{"formula": "MgAsP", "sg": "Pna2₁", "xc": "WC", "remark": "doubtful: it includes the strain energy of another functional's geometry", "formation energy [eV/atom]": -0.29}
{"formula": "Ta₃W₄Cr", "sg": "P4/mmm", "case": "(110) face, 6.7 Å film", "xc": "DFT-r2SCAN", "surface energy [J/m2]": 3.22}
{"formula": "AuAlS₂", "sg": "P2/c", "xc": "DFT-PBEsol", "hole mass (harmonic mean over directions) [m_e]": 0.332, "shear modulus (Hill average) [GPa]": 36.33, "Young's modulus (Hill average) [GPa]": 95.45, "Poisson's ratio (Hill average)": 0.314, "longitudinal speed of sound in a polycrystal [km/s]": 4.541}
{"formula": "cubic potassium tantalum oxide", "xc": "HSEsol", "calculated widest gap near the Fermi level [eV]": 3.386, "calculated gap between filled and empty levels [eV]": 3.386, "lab value": "band gap 3.5 eV (n-type)"}
{"formula": "AgCuHgSiS₄", "sg": "I4̄", "xc": "DFT-PBEsol", "formation energy [eV/atom]": -0.40}
{"formula": "Co₂Pt₂NiAl", "sg": "P4mm", "case": "(110) face, 7.6 Å film", "xc": "DFT-HSE06", "remark": "doubtful", "spin polarisation near the Fermi level [%]": -21.64}
{"formula": "RhPt3In", "sg": "Cmcm", "case": "(001) surface, 5.9 Å film", "xc": "HSE12", "remark": "doubtful", "density of states within about 0.2 eV of the Fermi level [states/eV per atom]": 0.500}
{"formula": "CeY₃S₆", "sg": "P2₁/m", "case": "(010) face, 3.9 Å film", "xc": "DFT-r2SCAN", "surface energy [J/m2]": 0.53}